{"formula": "Pca2_1 ZrO2 (001) slab in vacuum (6 cation layers)", "case": "polar axis c, in-plane lattice relaxed, with areas as cut, with 1 × (OH⁻ added on the positive face and H⁺ added on the negative face) per 27 Å² cell", "xc": "HSE06 on r²SCAN+rVV10 geometries", "remark": "not checked against measurements; sensitive to the arrangement of H", "vacuum level difference between the polar faces (positive minus negative) [eV]": 0.06}
{"formula": "a free-standing (111) film of 5 cation layers cut from polar orthorhombic (Pca21) HfO2", "case": "polar axis c, with 1 H2O taken up on each face and 1 × (H⁺ taken off on the positive face and H⁺ added on the negative face) per 45 Å² cell", "xc": "r²SCAN+rVV10", "remark": "not checked against measurements; sensitive to the arrangement of H", "vacuum level difference between the polar faces (positive minus negative) [eV]": 0.64, "ionization energy shift with respect to the bare film (referenced to the bulk band edge, average of both faces) [eV]": -0.70}
{"formula": "Pca2_1 Hf0.5Zr0.5O2 (111) slab in vacuum (5 cation layers)", "case": "polar axis c, Hf and Zr in alternate planes, at +3% biaxial strain, with 1 × (OH⁻ added on the positive face and H⁺ added on the negative face) per 48 Å² cell", "xc": "LDA on r²SCAN+rVV10 geometries", "remark": "not checked against measurements; sensitive to the arrangement of H", "vacuum level difference between the polar faces (positive minus negative) [eV]": 0.85}
{"formula": "free-standing wurtzite (P6_3mc) AlN(0001) slab with 10 cation layers", "case": "2×2 cell, with 3 × (OH⁻ added on the positive face and H⁺ added on the negative face) per 33 Å² cell", "xc": "LDA on r²SCAN+rVV10 geometries", "remark": "not checked against measurements; sensitive to the arrangement of H", "vacuum level difference between the polar faces (positive minus negative) [eV]": 2.62}